Calculated properties

Compound; Case; Method; Remark; Result
a-HfO2 (6.7 OH/nm²); "reaction C4H10O3P* + H2O → BuPO3H2 + OH* at a full inhibitor layer of butylphosphonic acid (bound by BuPO3H2 + OH* → PC4H10O3* + H2O; 3.3 per nm²), 1.19 nm² of surface per supercell"; r²SCAN+rVV10; "this method missed its lab check on layers' densities and losses; one patch of a glass that a learned potential made; the saddle may be that of another motion"; saddle-point energy relative to the isolated reactants 0.03 eV
bare Cu(111) surface; "reaction [C4H4N]* + HfCp(NMe2)3 → NMe2* + [C4H4N]Hf(C5H5)(NMe2)2* (HfCp(NMe2)3 = (cyclopentadienyl)tris(dimethylamido)hafnium) at a full inhibitor layer of pyrrole (bound by pyrrole → C4H4N* + ½ H2; 4.0 per nm²), 1.48 nm² of surface per supercell"; rev-vdW-DF2//r²SCAN+rVV10; "not checked against measurements; from a constrained structure, not a true saddle"; "saddle-point energy relative to the isolated reactants 0.93 eV; ΔE‡ (from the adsorbed state) 1.76 eV"